| compound | space group | case | method | remark | result |
|---|---|---|---|---|---|
| Ca-Ti co-doped wurtzite AlN with 8.33% Ca and 8.33% Ti on the cation sites | - | (0001) film at +3% biaxial strain, one quasi-random Al40Ca4Ti4N48 cell, lowest unconstrained path found for polarization reversal in 48 formula units | DFT (LDA) | not checked against measurements | transition-state energy for polarization switching, relative to the initial polar state 59.3 meV per formula unit |
| clean AlN(10-10) surface | - | ordered monolayer of the phosphonic acid C10H6F17O3P (R-PO(OH)2 → RPO3H* + H*, R = 1H,1H,2H,2H-perfluorodecyl, H* on a surface anion), 3.24 molecules per nm², 1 per cell | r²SCAN+rVV10 on rev-vdW-DF2 geometries | not checked against measurements; protons moved, so the layer isn't quite the equation's product | grafting energy per molecule from the vapour onto the ungrafted surface (favourable when negative) -7.82 eV |
| decomposition of adsorbed Al(CH3)3 to adsorbed Al(CH3)2 and CH3 over the molybdenum (321) surface with 7.2 preadsorbed CH3 per square nanometer | - | 1.11 nm² cell | harmonic transition-state theory on optB88-vdW//rev-vdW-DF2 | the same calculation in rev-vdW-DF2 missed its lab check on clean surfaces' barriers; it may split as it lands; the saddle has no imaginary mode on a rigid slab; the layer rearranges into a higher form than its reference, and a lower one may exist; the search may have missed a lower arrangement of the layer; may be too fast, as any rise to the separated fragments isn't counted | log10 of the rate constant of the forward reaction in s⁻¹ at 200 °C -1.3; log10 of the rate constant of the forward reaction in s⁻¹ at 300 °C 0.6; log10 of the rate constant of the forward reaction in s⁻¹ at 400 °C 1.9 |
| α-Al2O3 | - | substitutional tantalum impurity at the aluminum site, charge -3, spin 1/2, about C1 symmetry, nucleus: Al with 5 O at 1.82 to 2.10 Å, 2.52 Å from the atom with the most spin | r²SCAN on HSE06 geometries | this charge is never the stable one; the isotropic part lacks core polarization | ²⁷Al Fermi contact coupling A_iso 84.4 MHz; ²⁷Al dipolar hyperfine coupling b (A_∥ = a_iso + 2b) 6.03 MHz |
| rutile SnO2 | - | nitrogen–hydrogen defect pair (N_O–H_i), charge 0, Cs symmetry, local vibrational mode: the 2nd highest of 4, a bend or wag of H across its bond to N | DFT-r2SCAN | - | H→D isotope shift of the defect's harmonic vibrational frequency -321.5 cm⁻¹; H/D wavenumber ratio in the harmonic approximation on deuteration of the defect 1.357; ν_harm(¹⁵N) − ν_harm(¹⁴N) for isotopic substitution of the defect N -1.6 cm⁻¹ |
| the reaction H2O2* → OOH* + H* on Ir(111) precovered with 2.9 PF3 per nm² | - | 1.03 nm² cell | harmonic transition-state theory on r²SCAN+rVV10//rev-vdW-DF2 | the same calculation in rev-vdW-DF2 missed its lab check on clean surfaces' barriers; any barrier to entering the layer is left out; may be too fast, as any rise to the separated fragments isn't counted; a reactant or product has no intact minimum; further bonds break past the saddle | log10(reaction probability per collision from the gas) at 300 °C, site blocking by the layer ignored -0.6 |
| monoclinic ZrO2 | P21/c | vacancy on O's site, threefold O site, charge +2, no free-carrier scattering, 1e20 defects/cm³, 300 K, relaxation-time approximation | HSE06 (partly with r²SCAN force constants) + T-matrix and Boltzmann transport | the same calculation in r2SCAN missed its lab check on dopants that give free carriers; the defect's scattering is probably a little low; the host's anharmonic force constants fit less well than usual; a lower structure may have been missed; this charge state may not be the stable one | phonon mean-free-path threshold below which 50% of heat conduction occurs 24 nm |
| W(110)/monoclinic HfO2(010)/W(110) with an excess of 5.6 O atoms nm⁻² | - | O atom (bonded to 1 W at 1.96 Å and 2 Hf at 2.04 to 2.36 Å; 2.4 Å from the defect's centre; 2.2 Å into the monoclinic HfO2(010) from the electrode's outer plane) at interstitial O (1.3 Å outside the electrode's outer plane) in a stack | PBEsol ΔSCF on r²SCAN geometries | atoms' shifts narrowly missed their lab check; one small model of the interface; the oxide's binding energies are probably too high | O 1s BE (vs. E_F, calibrated to one measured line) 530.27 eV |
| gaseous Ni(allyl)(hfac) | - | name: (allyl)(hexafluoroacetylacetonato)nickel | ωB97M-V//ωB97X-D3(BJ) | not checked against measurements; the double hybrid and the other functionals disagree | first vertical ionization energy 8.20 eV |
| amorphous mixed oxide of indium, gallium and zinc in the atomic proportions 1:2:1 | - | O atom (bonded to 2 In and 1 Ga at 1.81 to 2.12 Å), defect-free, quenched sample 7 | LAK on r²SCAN geometries | such values missed their lab check; a learned potential made the glass | C_Q(¹⁷O) 4.80 MHz |
| single hafnium adatom at the B-type step edge, with its triangular microfacet, on silver (111) | - | - | transition-state theory on RPBE with r²SCAN+rVV10's prefactor | the same calculation in r2SCAN+rVV10 missed its lab check on barriers; the adatom is metastable, as it's lower once it enters or rearranges the surface | step-down hop rate per path at 25 °C 0.51 s⁻¹; step-down hop rate per path at 100 °C 160 s⁻¹; step-down hop rate per path at 250 °C 110000 s⁻¹; step-down hop rate per path at 400 °C 4e+06 s⁻¹ |
| B-Gd co-doped wurtzite AlN with 4.17% B and 4.17% Gd on the cation sites | - | stress-free, one quasi-random Al44B2Gd2N48 cell, uniform polarization reversal through the layered hexagonal structure | DFT-PBEsol | the same calculation in r2SCAN+rVV10 missed its lab check; real films switch at far lower fields | intrinsic switching field from the maximum slope of the energy path, forward 29.0 MV/cm; ideal coercive field from the steepest point of the switching energy profile, backward 30.1 MV/cm |
| amorphous In-Zn oxide (In:Zn = 2:1) | - | O atom (bonded to 4 In; 2.95 Å from the defect) at an O vacancy with one H 2.5 Å away (charge -1; as H on metal; the missing O was bonded to 4 In; the metals nearest to the vacant site are In at 1.6 Å, In at 1.9 Å, In at 2.4 Å, In at 2.6 Å and Zn at 3.6 Å) | DFT-r2SCAN | not checked against measurements; a learned potential made the glass; it may ionize in a larger cell; metals trap two of the electrons, and in HSE06 such forms are almost never as stable as charge +1; without the cell's charged background, about 0.2 eV higher per unit of positive charge; with the core hole its sign may differ | initial-state contribution to the O 1s binding energy shift from the average over O atoms in the defect-free film 0.19 eV; change in the atom's initial-state O 1s binding energy on introducing the defect 0.08 eV |
| (111) surface of germanium with one H atop every top-layer Ge atom | - | etch step (*Ge)2GeCl2 + Cl(g) → (*Ge)GeCl3 + *Ge• (Cl• breaking the Ge-Ge back bond; once the site has reacted with 1 HCl), 1.25 nm² cell | rev-vdW-DF2//r²SCAN+rVV10 | r2SCAN+rVV10 missed its lab check on barriers; a barrierless path may exist; its electronic state is in doubt; semilocal DFT tends to lower or remove radicals' barriers | activation energy referenced to the starting configuration of the path -0.01 eV; E_a,rev 0.08 eV; overall barrier height, max(E_j − E_i) for state j after state i 0.00 eV |
| indium gallium oxide (amorphous, 1 In per 5 Ga) | - | O atom (bonded to 3 Ga; 3.30 Å from the defect) at an O vacancy (charge +2; the missing O was bonded to 1 In and 2 Ga; nearest metals Ga at 2.2 Å, Ga at 2.4 Å, Ga at 2.8 Å, Ga at 2.8 Å and In at 2.9 Å) | HSE06 on r²SCAN geometries | such values missed their lab check; a learned potential made the glass | C_Q(¹⁷O) 4.40 MHz |
| indium zinc oxide (amorphous, 1 In per 5 Zn) | - | O atom (bonded to 1 In and 2 Zn; 1.49 Å from the defect) at an O vacancy holding two H (charge +2; as one H on metal and a hydroxyl; the missing O was bonded to 2 In and 2 Zn; nearest metals Zn at 1.9 Å, Zn at 1.9 Å, In at 2.6 Å, In at 2.9 Å and Zn at 3.3 Å) | DFT-r2SCAN | not checked against measurements; a learned potential made the glass; without the cell's charged background, about 0.2 eV higher per unit of positive charge; with the core hole its sign may differ | initial-state contribution to the O 1s binding energy shift from the average over O atoms in the defect-free film -0.34 eV; change in the atom's initial-state O 1s binding energy on introducing the defect 0.08 eV |
| pristine cobalt (0001) substrate | - | surface Co atom (bonded to 9 Co, and to S of the adsorbate; 0.1 Å above the adsorbate-free surface's top heavy atom; one of 3 alike) beside reacted SF4 (split into F2S (on Co) and 2 × F (on Co)), coverage 1.19 per nm² | PBEsol ΔSCF on r²SCAN+rVV10 geometries | its lab check passed, but had no case like this; its calibration, in a metal, may not carry over; other products may be lower; about the mean of a spin-split line | Co 2p3/2 binding energy (referenced to the Fermi level, calibrated to one measured line) 778.39 eV |
| zinc-blende GaAs | - | substitutional zirconium impurity at the gallium site, neutral, 1 unpaired electron | DFT-HSE06 | from a small supercell, whose images affect the defect strongly | Zr–As interatomic distance (4 closest As neighbours) 2.60 angstrom; k_stretch(Zr–As) for the 4 nearest As atoms 8.2 eV/Å² |
| 4H-SiC | - | nitrogen–hydrogen defect pair (N_C–H_i), in its lowest form at each charge | DFT-r2SCAN | the pair may not be bound; not checked against measurements | (2+/0) level relative to the valence band maximum 0.76 eV; rate of change with pressure of E_T − E_V for the (+2/0) level -1 meV/GPa; pressure coefficient of the (+2/0) transition level relative to the conduction band, as depth below the CBM 3 meV/GPa |
| amorphous Al2O3 on amorphous SiO2 | - | O vacancy with added 2 F (charge 0; 0.2 Å into the amorphous Al2O3 from the interface; nearest its centre are F at 0.9 Å, Si at 1.6 Å and F at 1.7 Å) in a stack | PBEsol on HSE06 geometries | atoms' shifts narrowly missed their lab check; one small model of the interface | initial-state contribution to the defect-induced O 1s binding-energy shift of an atom 3.6 Å from the defect's center -0.41 eV; initial-state O 1s core-electron binding energy shift (ΔCEBE) induced by the defect on one atom lying 3.7 Å from its centre, the lower in value of 2 classes at that radius -0.20 eV; defect-induced O 1s BE shift without final-state effects (one atom 3.7 Å from the defect center, higher signed value of the 2 site types there) 0.24 eV; initial-state contribution to the defect-induced Si 2p binding-energy shift of an atom 3.7 Å from the defect's center -0.05 eV; initial-state contribution to the defect-induced O 1s binding-energy shift of an atom 4.4 Å from the defect's center -0.30 eV; initial-state contribution to the defect-induced O 1s binding-energy shift of an atom 4.5 Å from the defect's center -0.19 eV |
| a Si dangling bond (backed by three Si) near the interface of Al2O3 on Si(001) | - | 0.5 Å into the Si from interface 2, the lower (001) face of Si against Al2O3, total charge 0, reaction: Si-H + H2O → Si-OH + H2 | DFT-HSE06 | one path at one site in one model; the reactants have a lower arrangement; not checked against measurements | forward energy barrier 1.86 eV; energy difference between final and initial states, E_f − E_i -0.28 eV |
| unpassivated β-Ga2O3 (010) surface | - | etch step Cl2(g) → Cl (on 1 O) + Cl (on 2 Ga), with the surface's O-Ga formed (Cl2 breaking its Cl-Cl bond), 1.37 nm² cell | r²SCAN+rVV10 | not checked against measurements; the surface is metastable, as it has a lower form | binding energy of the reactant to the surface (negative if bound) -0.90 eV; reaction energy from separated reactants to product -1.73 eV |
| Si0.5Ge0.5(100)-(2×1), with one Cl on each dimer atom | - | etch step (*Ge)2(*SiCl)GeCl → the surface without it + GeCl2(g) (GeCl2 leaving, with its neighbour's Cl), at a site where one Ge atom starts bonded to Cl at 2.16, Ge at 2.44, Ge at 2.45, Si at 2.47 Å, 1.22 nm² cell | RPBE//r²SCAN+rVV10 | r2SCAN+rVV10 missed its lab check on barriers; for the first to leave a perfect terrace; no saddle was found; one random arrangement of the alloy | ΔE‡ 2.92 eV |
| TiB2 | #191 | indium diffusing interstitially | optB86b-vdW on r²SCAN geometries | not checked against measurements; may not be converged with the cell's size | solution energy at the highest saddle point, relative to bulk In 16.76 eV |